First-principles data

According to hybrid DFT (HSE06), rhombohedral Pb1 Se2 Te3 Zn4 in R3m, no. 160 has a volumetric mass density of 5.641 g/cm3, a mean NN distance of 2.603 Å, a cell parameter a of 4.301 Å, a lattice constant c of 55.65 Å and a Pb-site bond length averaged over the 4 nearest neighbours of 3.000 Å.